Simulation summary

Formula; Symmetry; Method; Remark; Result
LaWBO6; P21; r2SCAN meta-GGA; signs depend on the cell's orientation; "piezoelectric charge constant (d14) -4.5 pC/N; piezoelectric charge constant (d16) -4.0 pC/N; piezoelectric charge constant (d21) 3.7 pC/N; piezoelectric charge constant (d22) -15.3 pC/N; piezoelectric charge constant (d23) 6.5 pC/N; piezoelectric charge constant (d25) -5.4 pC/N"
barium palladium tantalum oxide Ba4PdTaO8; Cmmm; r²SCAN and HSE06; -; highest polar LO phonon frequency 661 cm^-1